Calculated properties

The reaction MoO2Cl2 → MoO2Cl* + Cl* at a full inhibitor layer of HCOOH (bound by HCOOH → CHO2* + ½ H2; 7.2 per nm²) on clean Mo(110) (supercell area of 1.54 nm²) was studied in optB88-vdW//r²SCAN+rVV10 (remark: not checked against measurements; the adsorbed precursor is ionized, so this holds only at about one per cell; the top may be a constrained point on the way into the layer), where its reaction barrier from the adsorbed state equals 1.55 eV.
Within HISS, C on Si's site next to interstitial H in β-Si3N4 in P63/m (net spin 0 μB at charge +1 and 1 μB at charge 0) (remark: one charge is never the lowest (negative U); this method missed its lab check) is found to have an ε(+1/0) − Ev of 3.37 eV and an Ec − ε(+1/0) of 3.26 eV.
Within optB88-vdW//r²SCAN+rVV10, the reaction O-H* + PCl3 → O-PCl2* + HCl on amorphous Al2O3 with 7.2 OH per nm² (1.11 nm² cell) (remark: r2SCAN+rVV10 missed its lab check on barriers; a lower path may exist; includes a surface proton's move; one patch of a glass that a learned potential made; other bonds change too; the slab has a lower form) is found to have a reaction barrier from the adsorbed state of 0.80 eV.
The (S_O–Vac_O) defect complex in monoclinic HfO2 (defect charge +2, O site with CN = 3, host d(O–Hf) = 2.04–2.14 Å) was studied in r²SCAN (remark: such values missed their lab check), where its O 1s EB(defective) − EB(pristine) in the initial-state picture for an atom 2.5 Å from the defect centre equals 0.65 eV, its O 1s EB(defective) − EB(pristine) in the initial-state picture for an atom 2.6 Å from the defect centre equals 0.51 eV, its O 1s EB(defective) − EB(pristine) in the initial-state picture for an atom 2.8 Å from the defect centre equals 0.28 eV, its O 1s EB(defective) − EB(pristine) in the initial-state picture for an atom 3.0 Å from the defect centre equals 0.87 eV, its O 1s EB(defective) − EB(pristine) in the initial-state picture for an atom 3.1 Å from the defect centre equals 0.28 eV and its O 1s EB(defective) − EB(pristine) in the initial-state picture for an atom 3.2 Å from the defect centre equals 0.25 eV.
Within PBEsol on HSE06 geometries, the (O_C–Vac_C) defect complex in zincblende SiC (3C polytype, charge +1, spin 1/2, about Cs symmetry, nucleus: O with 3 Si at 1.84 to 1.85 Å, part of the defect, 3.72 Å from the atom with the most spin) is found to have an isotropic part of the ¹⁷O hyperfine tensor of 2.67 MHz, a uniaxial hyperfine constant b of the oxygen-17 nucleus (A∥ = a + 2b) of 0.08 MHz, a ¹⁷O CQ of 6.12 MHz and a net unpaired spin inside the atomic Voronoi polyhedron of -0.001 electrons.
the reactant complex (RC) for the abstraction CoCl2(g) + H(g) → CoCl(g) + HCl(g) (2S+1 = 3) was studied in ωB97X-D3(BJ), where its S − S(separated reactants) at 298 K and 1 bar equals -93.3 J/(mol K), its bond length d_Co–H of the additional bond between the two reacting species equals 1.45 Å, its Mayer bond order for the additional inter-reactant Co-H bond equals 0.84, its total Hirshfeld charge of the reactant 1 fragment equals -0.05 e and its fragment spin population of reactant 1 equals 2.14.
Within RPBE//rev-vdW-DF2, the dissociation of adsorbed CH3CH2OH into adsorbed CH3CHOH and H on Ru(0001) with 1.3 preadsorbed ethylbenzene molecules per nm² (1.59 nm² cell, PhEt: ethylbenzene) (remark: not checked against measurements) is found to have a ΔEr (each adsorbed species calculated separately) of 0.15 eV.
An In atom (bonded to 6 O; 3.13 Å from the defect) at interstitial H (charge +1; as a hydroxyl; nearest metals Ga at 2.4 Å, Zn at 2.6 Å, In at 2.6 Å, Ga at 2.7 Å and Zn at 2.9 Å) in amorphous In-Ga-Zn-O (In:Ga:Zn = 1:3:2) was studied in HSE06 on r²SCAN geometries (remark: such values missed their lab check, which had only other elements; a learned potential made the glass), where its C_Q (e²qQ/h) of ¹¹⁵In equals -141 MHz.
Within optB88-vdW//rev-vdW-DF2, AlH3 in R-3c (remark: not checked against measurements) is found to have a formation enthalpy of -0.12 eV/atom. In the lab, it shows a formation enthalpy of -12 kJ/mol (298 K, calorimetry).
Within ωB97M-V//ωB97X-D3(BJ), gaseous BH2(py) (name: dihydrido(pyridine)boron) (remark: not checked against measurements) is found to have an adiabatic ionization energy of 6.01 eV.
Within transition-state theory on HSE06-D3(BJ)//r²SCAN+rVV10, the ligand transfer F* + SiCl2(CH3)2 → Cl* + SiFCl(CH3)2, which hands Cl to a top Zn atom (originally bonded to 5 F) on ZnF2(110) (1.65 nm² cell) (remark: r2SCAN+rVV10 missed its lab check on barriers) is found to have a common logarithm of the reaction frequency per free site in s⁻¹ at 150 °C, gas supplied at 1 Torr of 1.4, a common logarithm of the reaction frequency per free site in s⁻¹ at 250 °C, gas supplied at 1 Torr of 1.2, a common logarithm of the reaction frequency per free site in s⁻¹ at 350 °C, gas supplied at 1 Torr of 1.0, a log10 of the unimolecular rate constant in s⁻¹ at 150 °C, adsorbed state to transition state of 1.6, a log10 of the unimolecular rate constant in s⁻¹ at 250 °C, adsorbed state to transition state of 3.6 and a log10 of the unimolecular rate constant in s⁻¹ at 350 °C, adsorbed state to transition state of 4.9.
Within r²SCAN, an O atom (bonded to 1 In and 3 Zn; 3.79 Å from the defect) at an O vacancy holding two H (charge 0; as two H on metals; the missing O was bonded to 2 In and 1 Zn; nearest metals In at 2.1 Å, In at 2.5 Å, Zn at 2.5 Å, Zn at 2.6 Å and Zn at 3.7 Å) in reduced-density amorphous InGaZnO4 (ρ = 4.75 g cm⁻³) (remark: such values missed their lab check; a learned potential made the glass) is found to have a ¹⁷O C_Q of 0.60 MHz and an EFG asymmetry parameter η of 0.61.
Sr3Tl5 in Cmcm (r2SCAN structure, axes b < a < c) was studied in r²SCAN + Boltzmann transport with a constant mean free path (remark: this method missed its lab check; a component's sign depends on the scattering that is assumed), where its ordinary Hall coefficient R0 at 295 K in a weak field parallel to a (negative for electron-like carriers) equals -2.74 ×10⁻¹⁰ m³/C, its low-field ordinary Hall constant at 295 K for a field applied along the b direction (positive if hole-like) equals -6.55 ×10⁻¹⁰ m³/C, its ordinary Hall coefficient R0 in the low-field limit (T = 295 K, H ∥ c, negative for electrons) equals 0.459 ×10⁻¹⁰ m³/C and its ordinary RH at 295 K (low-field limit, directional average, negative if electron-like) equals -2.94 ×10⁻¹⁰ m³/C.
gaseous SnMe3(OAc) (name: (acetato)trimethyltin) was studied in B2GP-PLYP-D3(BJ)//ωB97X-D3(BJ) (remark: not checked against measurements), where its ionization energy without geometry relaxation equals 9.83 eV and its adiabatic ionization energy equals 8.30 eV.
Within rev-vdW-DF2//r²SCAN+rVV10, MeOH adsorbed on hydroxylated rutile SnO2(110), with 4.7 terminal OH and 4.7 bridging OH per nm² (coverage 0.78 per nm², intact) (remark: not checked against measurements; depends on the slab's thickness) is found to have an energy of adsorption, negative when adsorption is favorable of -0.65 eV.
Within RPBE//rev-vdW-DF2, IrO(CH2CHCH2)* → IrO* + CH2CHCH2* on Ir(111) (remark: this method puts whole depositions too far uphill) is found to have a ΔEr (each adsorbed species calculated separately) of -0.60 eV.
The reaction NH2* + H* → NH3(g) (recombinative desorption) at two neighbouring top atoms (Al-NH2 and Al-H) on otherwise H-covered AlN(0001) (H on three top atoms in four, 1.00 nm² cell) was studied in transition-state theory on RPBE//r²SCAN+rVV10 (remark: r2SCAN+rVV10 missed its lab check on barriers; the path was followed in a higher electronic state; the products lie above the transition state; the surface rearranged as it relaxed), where its decimal log of the per-second rate constant for surmounting the reaction barrier at 1100 °C equals 5.5, its decimal log of the per-second rate constant for surmounting the reaction barrier at 1350 °C equals 6.8 and its decimal log of the per-second rate constant for surmounting the reaction barrier at 1600 °C equals 7.8.
As substituting for Si at the (114)[1-10] symmetric tilt grain boundary in C11b MoSi2 (one solute atom per 0.81 nm²) was studied in RPBE (remark: not checked against measurements), where its lowest segregation energy, referenced to a substitutional site in bulk MoSi2 (negative values favour segregation) equals -0.52 eV.
Within r²SCAN ΔSCF on r²SCAN+rVV10 geometries, a C atom (in C4F4; bonded to F and C, and to O of the surface) of reacted hexafluorobutadiene (split into C4F4 (on O and Zr) and 2 × F (on Zr)) on bare monoclinic-phase ZrO2 (-111) substrate (areal coverage of 0.75 per square nanometer) (remark: its lab check passed, but had no case like this; other products may be lower; less sure, as electrons probably drifted into a level that the hole pulls down) is found to have a C 1s BE (vs. E_vac of the adsorbate-free surface, one-point calibration to experiment) of 295.02 eV.
Within r²SCAN, the 90° Shockley partial on (0001) in ZnO (zinc oxide) in P63mc (Burgers vector b = 1/3⟨1-100⟩, dislocation line ∥ ⟨11-20⟩, glide plane (0001), most stable core found, periodic dipole array, core–core distance 15 Å) (remark: not checked against measurements; the cell has little or no gap, so it may not be converged) is found to have a length of the shortest zinc-oxygen bond at the Zn core of 1.87 Å and a longest Zn–O bond length in the Zn dislocation core of 2.12 Å.
Within optB88-vdW//rev-vdW-DF2, CF3C(O)CC(O)CF(O)O* on Cu(111) (remark: the same calculation in rev-vdW-DF2 missed its lab check) is found to have an E_form using H2O, CH4, HF and H2 gases as references of 10.51 eV.
An inhibitor layer of chlorotrimethylsilane (bound by SiMe3Cl → SiC3H9* + Cl*) on clean W(110) (supercell area of 1.48 nm²) was studied in RPBE//r²SCAN+rVV10 (remark: r2SCAN+rVV10 missed its lab check on layers' densities and losses; its electronic state is in doubt), where its saturation density of molecules, until sites are exhausted or further molecules bind over 0.6 eV more weakly than the first equals 2.0 molecules per nm².
Within r²SCAN+rVV10, Hf0.5Zr0.5O2 in the monoclinic P21/c structure, Ge content 3.12% of cation sites, uncompensated oxygen-vacancy content 3.12% of oxygen sites (zero pressure, one Zr16Hf15GeO62 SQS) (remark: not checked against measurements) is found to have an isotropic aggregate bulk modulus, (KV + KR)/2 of 188 GPa and a G_VRH of 91 GPa.
Within GGA-PBEsol, perovskite-structured TbScO3 (equilibrium Pnma lattice, pseudocubic axes a, b, c from shortest to longest) (remark: the same calculation in r2SCAN+rVV10 missed its lab check) is found to have a frequency of the soft mode polarized along a of 168 cm^-1, an ω_soft (E ∥ b) of 168 cm^-1, a soft phonon frequency for polarization along c of 121 cm^-1, a proportion of the ionic dielectric response along a arising from the soft phonon of 0.27, a relative weight of the soft mode in the phonon part of the permittivity (E ∥ b) of 0.27 and a c-axis soft-mode contribution normalized to the c-axis ionic dielectric constant of 0.63.
Within r²SCAN, a Zn atom (bonded to 4 O; 3.51 Å from the defect) at an O vacancy holding two H (charge +2; as one H on metal and a hydroxyl; the missing O was bonded to 4 Zn; nearest metals Zn at 2.1 Å, Zn at 2.2 Å, Zn at 2.3 Å, Zn at 2.8 Å and Zn at 3.7 Å) in amorphous Ga-Zn oxide (Ga:Zn = 1:5) (remark: such values missed their lab check; a learned potential made the glass) is found to have a ⁶⁷Zn quadrupolar coupling constant C_Q of 14.2 MHz and an EFG asymmetry parameter η of 0.71.
CrO2Br2 → CrOBr2 + O (gas phase) was studied in PBE0-D3(BJ)//ωB97X-D3(BJ) (remark: not checked against measurements; the double hybrid and the other functionals disagree), where its BDE at 0 K equals 3.60 eV.
Within HSE06, hydrogen interstitial in an platinum(111)/amorphous ZrO2/platinum(111) stack (d = 2.2 Å from the electrode's outermost plane, interface 1, 9.9×10¹³ cm^-2) (remark: one site in one model; includes a wider rearrangement of the stack; run without spin; not checked against measurements) is found to have a formation energy with EF at the electrode Fermi level, relative to H2 molecules of -0.64 eV.
Within ωB97M-V with measured sublimation enthalpies, the formation of solid tantalum from TaCl5(g) and 5 AlI3(g) with release of 5 AlClI2(g) and 5/2 I2(g) (remark: this method missed its lab check) is found to have a reaction enthalpy at 298 K of 3.10 eV.
Within HSE06, the (Vac_O–Vac_O) defect complex in cubic Y2O3 in Ia-3 (charge -1, spin 1/2, about C2 symmetry, nucleus: Y with 5 O at 2.23 to 2.33 Å, 3.56 Å from the atom with the most spin, mean of 2 alike) (remark: hardly checked against measurements for such a metal; the orbital term is left out, and may be large; the isotropic part lacks core polarization) is found to have a smallest-magnitude principal value of the ⁸⁹Y hyperfine tensor of 4.48 MHz, an intermediate-magnitude principal component of A(⁸⁹Y) of 5.03 MHz and a largest-magnitude principal component of A(⁸⁹Y) of 6.68 MHz.
the aqueous conversion of [As(C6H4O2)(OH)4]⁻ (octahedral, singlet, ligand bound by 2 phenolic O) to [AsO2(C6H4O2)]⁻ (tetrahedral, singlet, ligand bound by 2 phenolic O) (balanced by liquid water; ligand, in any protonation state: catecholate) was studied in LC-ωPBE-D3(BJ)/SMD//B3LYP-D4 with no outer waters (remark: not checked against measurements), where its ΔG°(25 °C) equals 9.5 kJ/mol.
Al(Me-amd)(C2H5)2* dissociation into Al(Me-amd)(C2H5)* and C2H5* on Al/Sc-terminated Al3Sc(111) (Me-amd: N,N'-dimethylacetamidinate) was studied in r²SCAN+rVV10//rev-vdW-DF2 (remark: this method puts whole depositions too far uphill), where its ΔEr (each adsorbed species calculated separately) equals -0.37 eV.
Within r²SCAN+rVV10, polar orthorhombic (Pca21) HfO2 with Gd on 12.5% of the cation sites, Ti on 6.25% of the cation sites and compensating vacancies on 3.12% of the O sites (stress-free, one quasi-random Hf26Gd4Ti2O62 cell, uniform polarization reversal with oxygen crossing the cation planes, through Pbcm) (remark: the polar phase is strongly distorted; 4f levels left out) is found to have a V‡ per cation site of 33.61 Å³ and a calculated energy gap (at the transition state) of 3.35 eV.